{"formula": "monoclinic HfO2", "sg": "P21/c", "case": "In on Hf's site next to interstitial Cu, charge +1, spin 1/2, about C1 symmetry, nucleus: O with 1 Cu at 1.91 Å, 2 Hf at 2.09 to 2.18 Å and 1 In at 2.24 Å, 1.91 Å from the atom with the most spin", "xc": "r²SCAN on HSE06 geometries", "quadrupole coupling eQVzz/h of ¹⁷O [MHz]": -3.33, "net spin on the atom (in its Voronoi cell) [electrons]": 0.098}
{"formula": "alpha-alumina", "sg": "R-3c, #167", "case": "cadmium replacing aluminum (Cd(Al)), charge 0, spin 1/2, about C1 symmetry, nucleus: O with 3 Al at 1.83 to 1.95 Å and 1 Cd at 2.23 Å, 2.67 Å from the atom with the most spin", "xc": "r²SCAN on HSE06 geometries", "quadrupole coupling eQVzz/h of ¹⁷O [MHz]": 2.18, "net spin on the atom (in its Voronoi cell) [electrons]": 0.065}
{"formula": "ordered Hf0.5Zr0.5O2", "sg": "Pc, #7", "case": "fluorine–lanthanum complex (F(O)–La(Zr)), polar orthorhombic phase, Hf and Zr in alternate (001) planes, charge -1, spin 1/2, on the O site with 1 Hf and 2 Zr at a mean 2.11 Å, about C1 symmetry, nucleus: O with 2 Zr at 2.01 to 2.21 Å and 1 Hf at 2.08 Å, 2.21 Å from the atom with the most spin", "xc": "r²SCAN on HSE06 geometries", "remark": "this charge is never the stable one", "quadrupole coupling eQVzz/h of ¹⁷O [MHz]": 1.70, "net spin on the atom (in its Voronoi cell) [electrons]": 0.049}